crystal  symmetry  functional  result
LiB₅O₇(OH)₂  P2₁/c, monoclinic  r2SCAN  stiffness coefficient c44 11.9 GPa; stiffness coefficient c55 38.8 GPa; stiffness coefficient c66 30.0 GPa; stiffness coefficient c15 -17.6 GPa; stiffness coefficient c25 6.7 GPa; stiffness coefficient c35 -44.2 GPa
Co₂Sc₂O₇  I4₁/a, tetragonal  r2SCAN+U  stiffness coefficient c16 0.6 GPa
Ti₃Fe₂Ru  P4/mmm, tetragonal  r2SCAN  stiffness coefficient c11 314 GPa; stiffness coefficient c12 77.5 GPa; stiffness coefficient c13 72.6 GPa; stiffness coefficient c33 380 GPa; stiffness coefficient c44 80.3 GPa; stiffness coefficient c66 87.3 GPa
AgMg₃(CO₃)₄  C2, monoclinic  r2SCAN  stiffness coefficient c44 37.8 GPa; stiffness coefficient c55 64.6 GPa; stiffness coefficient c66 74.9 GPa; stiffness coefficient c15 -21.5 GPa; stiffness coefficient c25 -12.7 GPa; stiffness coefficient c35 -40.5 GPa
Y₈C₃Se₃S  R-3m, rhombohedral  r2SCAN  stiffness coefficient c11 185 GPa; stiffness coefficient c12 47.0 GPa; stiffness coefficient c13 51.9 GPa; stiffness coefficient c33 156 GPa; stiffness coefficient c44 66.8 GPa; stiffness coefficient c14 -13.5 GPa
ScCoAl₃  Pnma, orthorhombic  r2SCAN  stiffness coefficient c11 194 GPa; stiffness coefficient c12 54.4 GPa; stiffness coefficient c13 69.9 GPa; stiffness coefficient c22 181 GPa; stiffness coefficient c23 81.4 GPa; stiffness coefficient c33 174 GPa
UIrGe  Pnma  r2SCAN  stiffness coefficient c11 198 GPa; stiffness coefficient c12 91.7 GPa; stiffness coefficient c13 110 GPa; stiffness coefficient c22 249 GPa; stiffness coefficient c23 164 GPa; stiffness coefficient c33 246 GPa
Hf₆MnSn₂  P-62m, hexagonal  r2SCAN  stiffness coefficient c11 197 GPa; stiffness coefficient c12 76.8 GPa; stiffness coefficient c13 100 GPa; stiffness coefficient c33 106 GPa; stiffness coefficient c44 85.1 GPa
Sr₄MgFe₂O₆S₂  P-4m2, tetragonal  r2SCAN  stiffness coefficient c11 166 GPa; stiffness coefficient c12 74.9 GPa; stiffness coefficient c13 52.5 GPa; stiffness coefficient c33 132 GPa; stiffness coefficient c44 51.3 GPa; stiffness coefficient c66 68.6 GPa
VPtGa  P21/m  r2SCAN  stiffness coefficient c44 93.3 GPa; stiffness coefficient c55 63.4 GPa; stiffness coefficient c66 104 GPa; stiffness coefficient c15 -20.7 GPa; stiffness coefficient c25 4.5 GPa; stiffness coefficient c35 -39.0 GPa
ScAl₃Ge₃  R-3, rhombohedral  r2SCAN  stiffness coefficient c11 144 GPa; stiffness coefficient c12 55.5 GPa; stiffness coefficient c13 30.3 GPa; stiffness coefficient c33 112 GPa; stiffness coefficient c44 42.1 GPa; stiffness coefficient c14 1.2 GPa
C₁₄H₃₄B₁₈CoOS₄  P1, triclinic  r2SCAN+rVV10  stiffness coefficient c44 4.9 GPa; stiffness coefficient c55 6.5 GPa; stiffness coefficient c66 8.4 GPa; stiffness coefficient c14 -0.8 GPa; stiffness coefficient c15 -0.2 GPa; stiffness coefficient c16 2.2 GPa
BiXeF9  P-1  r2SCAN+rVV10  stiffness coefficient c24 -0.6 GPa; stiffness coefficient c25 1.3 GPa; stiffness coefficient c26 1.1 GPa; stiffness coefficient c34 -1.1 GPa; stiffness coefficient c35 4.2 GPa; stiffness coefficient c36 -1.8 GPa
CrFeB₃  Cmcm, orthorhombic  r2SCAN  stiffness coefficient c11 400 GPa; stiffness coefficient c12 85.9 GPa; stiffness coefficient c13 136 GPa; stiffness coefficient c22 578 GPa; stiffness coefficient c23 127 GPa; stiffness coefficient c33 560 GPa
CoRu2Ir9  P4/mmm  r2SCAN  stiffness coefficient c11 586 GPa; stiffness coefficient c12 233 GPa; stiffness coefficient c13 233 GPa; stiffness coefficient c33 584 GPa; stiffness coefficient c44 271 GPa; stiffness coefficient c66 268 GPa
SrZn₂GeSi  I4mm, tetragonal  r2SCAN  stiffness coefficient c11 124 GPa; stiffness coefficient c12 34.1 GPa; stiffness coefficient c13 39.6 GPa; stiffness coefficient c33 129 GPa; stiffness coefficient c44 39.3 GPa; stiffness coefficient c66 35.4 GPa
C2H8NNaO6P2  P-1  r2SCAN+rVV10  stiffness coefficient c24 -2.5 GPa; stiffness coefficient c25 2.6 GPa; stiffness coefficient c26 4.4 GPa; stiffness coefficient c34 -8.5 GPa; stiffness coefficient c35 5.2 GPa; stiffness coefficient c36 2.1 GPa
CaAlB3O7  Cmme  r2SCAN  stiffness coefficient c11 360 GPa; stiffness coefficient c12 117 GPa; stiffness coefficient c13 69.1 GPa; stiffness coefficient c22 477 GPa; stiffness coefficient c23 77.9 GPa; stiffness coefficient c33 431 GPa
Ba2SrAs4  Fdd2  r2SCAN+rVV10  stiffness coefficient c44 21.0 GPa; stiffness coefficient c55 16.8 GPa; stiffness coefficient c66 24.1 GPa
TiGaSi  Cmcm  r2SCAN  stiffness coefficient c44 86.9 GPa; stiffness coefficient c55 137 GPa; stiffness coefficient c66 102 GPa
NiRh₂Te₄  C2/m, monoclinic  r2SCAN  stiffness coefficient c46 3.7 GPa
SrPd2Zn3  P6/mmm  r2SCAN  stiffness coefficient c11 123 GPa; stiffness coefficient c12 52.0 GPa; stiffness coefficient c13 75.6 GPa; stiffness coefficient c33 169 GPa; stiffness coefficient c44 39.0 GPa
GaAlSe₃  Cc, monoclinic  r2SCAN+rVV10  stiffness coefficient c44 22.8 GPa; stiffness coefficient c55 22.0 GPa; stiffness coefficient c66 27.3 GPa; stiffness coefficient c15 9.1 GPa; stiffness coefficient c25 -9.3 GPa; stiffness coefficient c35 -2.4 GPa
Pt₂AuAl  P4/mmm, tetragonal  r2SCAN  stiffness coefficient c11 311 GPa; stiffness coefficient c12 131 GPa; stiffness coefficient c13 166 GPa; stiffness coefficient c33 248 GPa; stiffness coefficient c44 52.3 GPa; stiffness coefficient c66 45.7 GPa
Zr4PdPt  Cmmm  r2SCAN  stiffness coefficient c11 212 GPa; stiffness coefficient c12 112 GPa; stiffness coefficient c13 112 GPa; stiffness coefficient c22 162 GPa; stiffness coefficient c23 111 GPa; stiffness coefficient c33 212 GPa
Sc5ON4  Immm  r2SCAN  stiffness coefficient c11 429 GPa; stiffness coefficient c12 104 GPa; stiffness coefficient c13 93.3 GPa; stiffness coefficient c22 425 GPa; stiffness coefficient c23 105 GPa; stiffness coefficient c33 419 GPa
ScRuAuZn  Pmmm, orthorhombic  r2SCAN  stiffness coefficient c11 198 GPa; stiffness coefficient c12 137 GPa; stiffness coefficient c13 131 GPa; stiffness coefficient c22 208 GPa; stiffness coefficient c23 107 GPa; stiffness coefficient c33 227 GPa
Co₃Ga₂Ge₂  Immm, orthorhombic  r2SCAN  stiffness coefficient c44 83.8 GPa; stiffness coefficient c55 82.0 GPa; stiffness coefficient c66 59.2 GPa
triclinic Mg₂B₂O₅  -  r2SCAN  stiffness coefficient c45 -14.6 GPa; stiffness coefficient c46 11.4 GPa; stiffness coefficient c56 -8.0 GPa
TaNbVMo  Imm2, orthorhombic  r2SCAN  stiffness coefficient c44 93.4 GPa; stiffness coefficient c55 49.8 GPa; stiffness coefficient c66 25.0 GPa
Sr₂CdUO₆  P2₁/c, monoclinic  r2SCAN  stiffness coefficient c11 178 GPa; stiffness coefficient c12 92.3 GPa; stiffness coefficient c13 86.2 GPa; stiffness coefficient c22 180 GPa; stiffness coefficient c23 87.8 GPa; stiffness coefficient c33 165 GPa
KDy(C₂O₄)(SO₄)·H₂O  P2₁/c, monoclinic  r2SCAN+rVV10  stiffness coefficient c44 45.4 GPa; stiffness coefficient c55 27.4 GPa; stiffness coefficient c66 31.6 GPa; stiffness coefficient c15 -7.1 GPa; stiffness coefficient c25 4.7 GPa; stiffness coefficient c35 0.3 GPa